First-principles data

When an O atom (bonded to 3 Ga; 3.00 Å from the defect) at an O vacancy with two H 3.4 and 5.8 Å away (charge +2; as one H on metal and a hydroxyl; the missing O was bonded to 2 Ga and 1 Zn; the metals nearest to the vacant site are Ga at 1.7 Å, Ga at 2.0 Å, Zn at 2.2 Å, Ga at 3.3 Å and Zn at 3.4 Å) in amorphous gallium zinc oxide with an atomic Ga:Zn ratio of 2:1 is calculated with HSE06 on r2SCAN geometries (remark: such values missed their lab check; a learned potential made the glass; includes a lasting rearrangement of the glass), the ¹⁷O quadrupolar coupling constant C_Q is 4.49 MHz. We ran HSE06 on r2SCAN geometries on an O atom (bonded to 4 In; 3.17 Å from the defect) at an O vacancy (charge 0; the missing O was bonded to 2 In and 2 Zn; nearest metals In at 1.7 Å, Zn at 1.7 Å, In at 2.4 Å, Zn at 2.7 Å and Zn at 3.1 Å) in a-InGaZnO (In:Ga:Zn = 5:1:6) (remark: such values missed their lab check; a learned potential made the glass) and found that its ¹⁷O quadrupolar coupling constant C_Q is -3.58 MHz.